DFT results

Task: estimate the rev-vdW-DF2//r²SCAN+rVV10 result for the reaction N-H* + Hf(NMe2)4 → N-Hf(NMe2)3* + HNMe2 (Hf(NMe2)4 = tetrakis(dimethylamido)hafnium) on aminated m-HfO2(001) with 3.8 bridging NH2/nm² and 3.8 bridging OH/nm² (surface cell area 1.06 nm²) (remark: not checked against measurements; the slab has a lower form).
Answer: reaction energy with the products still adsorbed, referenced to the separated reactants -1.08 eV, reaction energy to the fully separated products, referenced to the separated reactants -0.81 eV, reaction energy from the separated reactants to the separated products, with the surface annealed -0.87 eV and energy of desorption of the volatile product 0.27 eV